Formula; Symmetry; Case; Functional; Result
Co1 Mn2 Pd3 Pt2; Amm2; on the lattice of Mn2CoPt2Ni3; PBEsol+DMFT; "max. long-lived d moment (PM state) 3.687 Bohr magnetons; maximum short-time (τ = 0) d-shell moment 3.830 Bohr magnetons"
MoTa2Se4; C2/m; -; PBEsol+DMFT; "max. long-lived d moment (PM state) 0.488 Bohr magnetons; maximum short-time (τ = 0) d-shell moment 1.812 Bohr magnetons; effective mass enhancement 1.255"
VTaMoIr; F-43m; -; PBEsol+DMFT; "max. long-lived d moment (PM state) 0.364 Bohr magnetons; maximum short-time (τ = 0) d-shell moment 1.893 Bohr magnetons; effective mass enhancement 1.212"
A15 Nb3Si; Pm-3n; +2.4% biaxial strain in the (111) plane; PBEsol+DMFT; "max. long-lived d moment (PM state) 0.153 Bohr magnetons; maximum short-time (τ = 0) d-shell moment 1.730 Bohr magnetons; effective mass enhancement 1.114"